Formula & Space group & Method & Remark & Result \\
\hline
cubic TaW$_2$Ru & F-43m & optB88-vdW & doubtful: it includes the strain energy of another functional's geometry & heat of formation 0.0 eV/atom \\
tetragonal Ta$_2$Pd & I4/mmm & r²SCAN & without LO-TO splitting & highest Γ-point phonon frequency 173 cm⁻¹ \\